Calculated properties

compound & space group & case & functional & remark & common logarithm of the equilibrium He-to-host atom ratio in solid solution at 100 °C & common logarithm of the equilibrium He-to-host atom ratio in solid solution at 400 °C & common logarithm of the equilibrium He-to-host atom ratio in solid solution at 800 °C \\
\hline
Cu & Fm-3m & interstitial He, under 1 bar of He, if no compound forms & RPBE on rescaled r2SCAN geometries & not checked against measurements & -60.5 & -36.0 & -24.7 \\